Computed values

## La2Pd4GeSi3 [P-4m2]
DFT-r2SCAN results
400–700 nm absorption cross section per volume of a sphere in water in the small-particle limit: 25 μm²/μm³
700–1350 nm absorption cross section per volume of a sphere in water in the small-particle limit: 6.6 μm²/μm³

## RbSrCuF6 [Imma]
DFT-HSE06 results
computed bandgap: 3.50 eV

## Ag2Au7 [P-62m]
DFT-r2SCAN results
elastic tensor component C11: 175 GPa
elastic tensor component C12: 133 GPa
elastic tensor component C13: 106 GPa
elastic tensor component C33: 203 GPa
elastic tensor component C44: 7.7 GPa

## K2NaPuF6 [P21/c]
r2SCAN+U results
absolute value of the nuclear quadrupole coupling constant of sodium: 0.770 MHz
highest pure quadrupole resonance frequency of sodium: 0.390 MHz